First-principles data

According to r²SCAN on r²SCAN+rVV10 geometries, an O atom (bonded to C; 2.7 Å above the adsorbate-free surface's top heavy atom; one of 2 alike) of intact adsorbed W(CO)6 on bare monoclinic HfO2(-111) (coverage 0.76 per nm²) has an initial-state Bader charge of O (no core hole) of -1.15 e, a Bader charge of O with the core hole (hole charge included) of -0.69 e, a change in adsorbate Bader electron population from the ground state to the core-hole state (overestimates electron transfer) of 0.14 and a highest minus lowest initial-state O 1s core-level shift (CLS) among like atoms of 0.26 eV. According to PBEsol, the band of the Ir-Si stretch of Si bonded to three C and Ir (mixed with the skeletal bend at Si bonded to three C and Ir; one mode per cell) at the reacting site before the step SiMe3* → SiMe2* + Me* (earlier: SiMe3(NMe2) dissociates at its bond to NMe2) on clean Ir(111) surface (1.0 nm² cell) (remark: not checked against measurements) has an IR band intensity per simulation cell (electric field along the surface normal) of 7.1 km/mol. According to LAK on r²SCAN geometries, a Zn atom (bonded to 4 O; to 5 O without the defect; 3.97 Å from the defect) at an O vacancy holding two H (charge +2; as one H on metal and a hydroxyl; the missing O was bonded to 2 In and 1 Ga; nearest metals Ga at 1.7 Å, In at 2.3 Å, In at 2.9 Å, In at 3.3 Å and Zn at 3.4 Å) in a-In–Ga–Zn–O with cation ratio In:Ga:Zn = 3:1:1 (remark: such values missed their lab check; a learned potential made the glass; includes a lasting rearrangement of the glass) has a ⁶⁷Zn quadrupole coupling constant (C_Q) of -22.1 MHz. At the DD-PBE0 on HSE06 geometries level, a pair made of a Cl atom occupying an O lattice site and an O self-interstitial in baddeleyite (zirconium(IV) oxide) (charge -2, spin 1/2, on the O site with 3 Zr at a mean 2.09 Å, about C1 symmetry, nucleus: Zr with 7 O at 2.05 to 2.21 Å, 3.38 Å from the atom with the most spin) (remark: hardly checked against measurements for such a metal; much of the isotropic part may be the PAW potential's error; the isotropic part is numerically unsure by about 3 MHz; the orbital term is left out, and may be large; the isotropic part lacks core polarization) shows an isotropic component of the ⁹¹Zr hyperfine tensor of -5.84 MHz. According to r2SCAN, vacancy-mediated Sc diffusion in AlMo<sub>3</sub> (No. 223) (on Mo's site, paired with a vacancy of Mo) has a QTAIM charge of Sc in the ground-state configuration of 1.44 e, a Sc magnetic moment in the lowest-energy configuration of 0 μB, a defect relaxation volume in the ground state of 1.1 Å^3, a closest Sc-Al contact in the lowest-energy structure of 2.74 Å and a closest Sc-Mo contact in the lowest-energy structure of 2.77 Å. According to optB88-vdW//rev-vdW-DF2, atomic Cl adsorbed on Al-terminated θ-CuAl<sub>2</sub>(001) precovered with 19.2 H per nm² (1.46 nm² cell) (remark: the same calculation in rev-vdW-DF2 missed its lab check on clean surfaces; the surface itself rearranges) has an adsorption energy ΔE<sub>ads</sub> (exothermic negative) of -3.68 eV and a change in E<sub>ads</sub> with respect to the pristine surface (positive = less strongly bound) of 0.26 eV. According to LAK on r²SCAN geometries, an O atom (bonded to 3 In and 1 Ga; 2.53 Å from the defect) at an O vacancy with one H 2.4 Å away (charge -1; as H on metal; the missing O was bonded to 2 Ga and 1 Zn; the metals nearest to the vacant site are Zn at 1.4 Å, Ga at 1.4 Å, Ga at 2.0 Å, Zn at 3.4 Å and Zn at 3.7 Å) in a-InGaZnO<sub>4</sub> (cooling rate 3 K/ps) (remark: such values missed their lab check; a learned potential made the glass; it may ionize in a larger cell; metals trap two of the electrons, and in HSE06 such forms are almost never as stable as charge +1) has a ¹⁷O C_Q of -1.54 MHz. According to r²SCAN on PBEsol geometries, Ta-site Sb impurity at the edge dislocation (b = 1/2⟨111⟩) in Ta (elemental tantalum) (No. 229) (Burgers vector 1/2⟨111⟩, line along ⟨112⟩, glide plane (110), one defect per 8.0 Å of line) (remark: this method missed its lab check) has an E<sub>b</sub> to the dislocation, positive if attractive of 0.14 eV.